Formula	Space group	Case	Method	Remark	Result
the gas-phase reaction NiF2 → NiF + F	-	-	a collision-limit estimate on ωB97M-V//PBE0-D3(BJ) with Lindemann falloff	not checked against measurements; the program warned about an electronic state	log10 of an upper bound on the rate constant in s⁻¹ (300 °C, in 100 Pa of N2) -32.6
gas-phase reaction CuCp(NH3) → CuCp + NH3	-	-	PBE0-D3(BJ)	this method missed its lab check	bond dissociation enthalpy at 298 K 143.0 kJ/mol; reaction entropy at 298 K and 1 bar 101 J/(mol K)
amorphous In-Ga-Zn-O (In:Ga:Zn = 1:1:4)	-	Ga atom (bonded to 4 O; 2.67 Å from the defect) at interstitial H (charge +1; as a hydroxyl; nearest metals Zn at 2.5 Å, In at 2.6 Å, Ga at 2.7 Å, In at 2.8 Å and Zn at 2.9 Å)	DFT-r2SCAN	not checked against measurements; a learned potential made the glass; without the cell's charged background, about 0.2 eV higher per unit of positive charge; with the core hole its sign may differ	initial-state Ga 1s binding-energy shift (relative to its element's mean in the defect-free film) 0.04 eV; initial-state Ga 1s binding-energy shift (relative to the same atom without the defect) 0.09 eV
amorphous InGaZnO4 film surface with an areal OH density of 6.9/nm²	-	reaction O-H* + Ru(EtCp)2 → O-Ru(EtCp)* + EtCpH (Ru(EtCp)2 = bis(ethylcyclopentadienyl)ruthenium), 1.16 nm² cell, gas at 10 Pa	transition-state theory on rev-vdW-DF2//r2SCAN+rVV10	this method missed its lab check on sticking probabilities; crowded by its periodic images; one patch of a glass that a learned potential made; the slab has a lower form	Arrhenius activation energy of the reaction from the adsorbed state (250 °C) 1.73 eV; log10 of the rate constant of the reaction from the adsorbed state in s⁻¹ (250 °C) -4.4
an isolated pair of neutral Ar and Cu atoms	-	lowest electronic state found, relative to the separate atoms	scalar-relativistic ωB97M-V	not checked against measurements	interaction energy (0.2 Å apart) 9823.8 eV; interaction energy (0.25 Å apart) 6100.6 eV; interaction energy (0.3 Å apart) 3927.9 eV; interaction energy (0.35 Å apart) 2637.6 eV; interaction energy (0.4 Å apart) 1850.4 eV; interaction energy (0.45 Å apart) 1349.5 eV
freestanding (001)-oriented tetragonal HfO2 (P42/nmc) thin film with a thickness of 6 cation layers	-	indexed on a 3.6 × 3.6 × 5.2 Å cell, at -3% biaxial strain, bare	r2SCAN+rVV10	not checked against measurements	spacing between cation layers 1 and 2 (counted from the surface, mean of both faces) 2.673 Å; spacing between cation layers 2 and 3 (counted from the surface, mean of both faces) 2.645 Å; spacing between cation layers 3 and 4 (counted from the surface, mean of both faces) 2.637 Å
SnPtSr	Pnma	r2SCAN structure, axes b < a < c	HSE06 + Boltzmann transport with a constant relaxation time	the same calculation in r2SCAN missed its lab check on Hall coefficients for a constant mean free path; the mean Hall coefficient's sign depends on the scattering that is assumed	ordinary weak-field Hall coefficient at 295 K (negative if electron-like) (field along a) 5.63 ×10⁻¹⁰ m³/C; ordinary weak-field Hall coefficient at 295 K (negative if electron-like) (field along b) -2.41 ×10⁻¹⁰ m³/C; ordinary weak-field Hall coefficient at 295 K (negative if electron-like) (field along c) 2.50 ×10⁻¹⁰ m³/C; ordinary weak-field Hall coefficient at 295 K (negative if electron-like) (averaged over directions) 1.91 ×10⁻¹⁰ m³/C
SrTiO3 (amorphous)	-	reaction Ti-O + H2O → Ti-OH + H-O of one molecule with one Ti-O bond, at one 1.83 Å bond picked as typical, with the attacked Ti bonded to 5 O, and the leaving O to 2 Ti and 2 Sr at angles of 90°, 94° and 129° to the bond, at the transition state	r2SCAN+rVV10	a learned potential made the glass; other bonds change too; the attacked bond doesn't fully break	imaginary wavenumber with the rest of the glass held still 241 cm-1; distance from the attacked Ti to the leaving O 2.01 Å; distance from the attacked Ti to the molecule's O 2.33 Å; distance from the molecule's O to the transferred H 1.10 Å; distance from the leaving O to the transferred H 1.35 Å